With r2SCAN, we obtain for the (10-10) surface of Co2Ga2Ge (P-3m1) (ending in Ge over CoGa and, on the other side, ending in CoGa over CoGa) a mean surface energy γ of 1.54 J m⁻² and an azimuthally averaged mean surface stress (tensile > 0) of 1.5 N/m. Calculations on the DyAu3Al7 (0001) surface (R-3c) (terminated by Dy over 3 Al and, on the other side, terminated by 3 Al over Au3Al) with r2SCAN yield a mean surface energy γ of 1.64 J m⁻² and an azimuthally averaged mean surface stress (tensile > 0) of 1.3 N/m. With r2SCAN, we obtain for the EuPtAs (001) surface (I41md) (terminated by half a plane of Eu over As and, on the other side, terminated by half a plane of Eu over Pt) a mean surface energy γ of 1.38 J m⁻² and an azimuthally averaged mean surface stress (tensile > 0) of -1.2 N/m. Calculations on the TiGe2O6 (100) surface (C2/c) (terminated by 2 O over Ge and, on the other side, terminated by O over Ti) with r2SCAN yield a mean surface energy γ of 0.60 J m⁻², a height of occupied surface states above the valence-band maximum (VBM) of 0.30 eV and an azimuthally averaged mean surface stress (tensile > 0) of 1.7 N/m.